First-principles data

Q: What does hybrid DFT (HSE06) give for C replacing O, plus added H, near the interface of an amorphous SiO₂ layer on amorphous InGaZnO₄ (1.7 Å into the a-InGaZnO₄ from interface 1) (remark: one site in one model; includes a wider rearrangement of the stack; an unsure charge correction; the passivant doesn't stay bonded at the defect; not checked against measurements)?
A: The H binding energy at fixed charge state q = +4 (free-atom reference, positive = bound) is 0.94 eV.

Q: What does DFT (r2SCAN) give for C replacing O, plus added H, near the interface of an amorphous HfO₂ layer on amorphous InGaZnO₄ (3.1 Å into the a-InGaZnO₄ from interface 1) (remark: one site in one model; includes a wider rearrangement of the stack; the passivant doesn't stay bonded at the defect; not checked against measurements)?
A: The H binding energy at fixed charge state q = -1 (free-atom reference, positive = bound) is 4.32 eV.